We ran MACE-MPA-0 (machine-learned potential) on the Na₄O₅U(001) surface [#87] (6.9 Å thin film) and found that its surface energy is 0.51 J/m².

We ran HSE06 on the MgSSe₂Zn₂(100) surface [#119] (6.0 Å thin film) and found that its surface energy is 0.45 J/m².

When the (110) surface of Sc4Ni2GaGe4 [C2/m] (11.4 Å film) is calculated with PBEsol, the surface energy is 1.83 J/m².

We ran HSE06 on the Au₇In₆Sb₂(10-10) surface [#164] (7.9 Å thin film) (remark: doubtful: it includes the strain energy of another functional's geometry) and found that its surface energy is 0.44 J/m².

We ran rMS-RPBEl on the Rh₂RuZr₃(10-10) surface [#164] (15.9 Å thin film) (remark: doubtful: it includes the strain energy of another functional's geometry) and found that its surface energy is 1.74 J/m².

We ran HISS on the Br₂K₂ORb₂(100) surface [#139] (10.3 Å thin film) (remark: doubtful: it includes the strain energy of another functional's geometry) and found that its surface energy is 0.20 J/m².

We ran r2SCAN on the HgSTe₃Zn₃(11-20) surface [#156] (10.6 Å thin film) and found that its surface energy is 0.09 J/m².

When the (100) surface of AgTlI2 [I4/mcm] (8.2 Å film) is calculated with PBEsol, the surface energy is 0.13 J/m².

We ran r2SCAN on the (100) surface of YZnGa3 [I4mm] (12.5 Å film) and found that its surface energy is 0.80 J/m².

We ran r2SCAN+D3(BJ)-ATM on the (10-10) surface of La6InSn2 [P-62m] (22.6 Å film) and found that its surface energy is 0.99 J/m².

When the AlMgZr(10-10) surface [#189] (20.4 Å thin film) is calculated with PET-OMat-S (machine-learned potential), the surface energy is 1.40 J/m².

When the (100) surface of TlHF2 [I4/mcm] (8.8 Å film) is calculated with LDA (remark: doubtful: it includes the strain energy of another functional's geometry), the surface energy is 0.24 J/m².

When the Br₄I₂K₂Ti(001) surface [#12] (12.5 Å thin film) is calculated with PBEsol, the surface energy is 0.06 J/m².

We ran CHGNet 0.3.0 (machine-learned potential) on the O₃ScV(0001) surface [#148] (9.3 Å thin film) and found that its surface energy is 0.80 J/m².

When the AgPd₂RhSc₄(10-10) surface [#166] (6.7 Å thin film) is calculated with HSE06 (remark: doubtful: it includes the strain energy of another functional's geometry), the surface energy is 1.44 J/m².

We ran PBEsol on the Ca₂Cu₄Mg(101) surface [#140] (6.0 Å thin film) and found that its surface energy is 0.96 J/m².

We ran mBEEF on the N₄OSr₈(001) surface [#216] (16.2 Å thin film) (remark: doubtful: it includes the strain energy of another functional's geometry) and found that its surface energy is 0.44 J/m².

When the (001) surface of La2PdAs [Cmcm] (8.7 Å film) is calculated with rMS-RPBEl (remark: doubtful: it includes the strain energy of another functional's geometry), the surface energy is 0.99 J/m².

When the (001) surface of WIr3 [Pmmn] (9.6 Å film) is calculated with PET-OMAD-S (machine-learned potential), the surface energy is 2.90 J/m².

We ran r2SCAN on the (010) surface of Ga5P3Sb2 [Imm2] (10.1 Å film) and found that its surface energy is 0.57 J/m².

When the GeRuSi(001) surface [#129] (21.5 Å thin film) is calculated with r2SCAN, the surface energy is 1.15 J/m².

When the B1 SbU(001) surface (18.3 Å thin film) is calculated with LDA, the surface energy is 0.90 J/m².

We ran MACE-MPA-0 (machine-learned potential) on the (110) surface of MnRuCoSn [F-43m] (8.6 Å film) and found that its surface energy is 1.54 J/m².

When the (110) surface of TiVCrMn [F-43m] (8.2 Å film) is calculated with r2SCAN, the surface energy is 2.86 J/m².

When the Pt₈Sn(100) surface [#139] (8.4 Å thin film) is calculated with SevenNet-l3i5 (machine-learned potential), the surface energy is 1.58 J/m².

We ran HSE06 on the NaPoSe₂(101) surface [#141] (10.7 Å thin film) (remark: doubtful: it includes the strain energy of another functional's geometry) and found that its surface energy is 0.18 J/m².

We ran rev-vdW-DF2 on the InSSc₂(11-20) surface [#160] (5.3 Å thin film) (remark: doubtful: it includes the strain energy of another functional's geometry) and found that its surface energy is 1.20 J/m².

When the Pd₂Sn₃Y₃(10-10) surface [#189] (6.5 Å thin film) is calculated with vdW-DF2 (remark: doubtful: it includes the strain energy of another functional's geometry), the surface energy is 0.91 J/m².

When the Al₂Ga₃N₂P₃(100) surface [#119] (7.2 Å thin film) is calculated with PBEsol (remark: doubtful: the cells may differ in a second way, such as a distortion that only some of them made, so their differences needn't come from the stated change), the surface energy is 0.87 J/m².

When the BiHfTi(001) surface [#62] (9.1 Å thin film) is calculated with rev-vdW-DF2 (remark: doubtful: it includes the strain energy of another functional's geometry), the surface energy is 1.32 J/m².

We ran PBEsol on the Al₃Co₂Fe(110) surface [#123] (6.0 Å thin film) and found that its surface energy is 2.44 J/m².

When the (010) surface of La3Au4Sn2 [C2/m] (9.4 Å film) is calculated with r2SCAN, the surface energy is 1.09 J/m².